Compound; Symmetry; System; Theory; Remark; Energy per unit cross-sectional area to cleave into two relaxed surfaces [J/m^2]
Cu (copper); Fm3̄m, no. 225; brittle cleavage along a (111) sheet of Ag solutes occupying Cu lattice sites, 4.52 Ag atoms/nm² (1 per 4 primitive surface cells), charge-neutral supercell, cleaved between atomic layers 2.06 Å apart; RPBE on rescaled r2SCAN geometries; not checked against measurements; 1.899
Co; P63/mmc; cleavage through a sheet of Sn on Co sites in the (0001) plane, 4.78 Sn per nm² or 1 per 4 primitive cells of the plane, neutral cell, cut between atomic planes 1.98 Å apart; RPBE on rescaled PBEsol geometries; not checked against measurements; 2.27
Al (aluminum); Fm3̄m, no. 225; brittle cleavage along a (111) sheet of Si solutes occupying Al lattice sites, 3.63 Si atoms/nm² (1 per 4 primitive surface cells), charge-neutral supercell, cleaved between atomic layers 2.30 Å apart; r2SCAN+rVV10 on r2SCAN geometries; not checked against measurements; 2.12